DFT results

a-SiO2 (4.1 OH/nm²), band of the twist of CH2 bonded to C and Si (mixed with the rock of CH3 bonded to C; the higher in wavenumber of 2 such; one mode per cell) at the reacting site after the step O-H* + O-Si(nPr)Cl2* → (O)2Si(nPr)Cl* + HCl (earlier: Si(nPr)Cl3 binds at O-H and loses Cl as HCl), in-plane cell area of 1.5 nm² / r2SCAN+rVV10 (remark: one small patch, and a learned potential made the glass; the product may have lower forms) / band composition (share of the assigned motion) 39 %
β-Si3N4(0001) with 6.0 NH2 and 6.0 NH per nm², band of the scissor of NH2 bonded to Hf (mixed with the scissor of NH2 bonded to Hf and Si; 2 modes per cell) at the reacting site after the step N-HfCl(NH2)2* + NH3 → N-Hf(NH2)3* + HCl (earlier: HfCl4 binds at N-H and loses Cl as HCl, then NH3 replaces the grafted group's Cl with NH2, releasing HCl (twice)), 1.5 nm² cell / r2SCAN+rVV10 (remark: the product may have lower forms) / band composition (share of the assigned motion) 72 %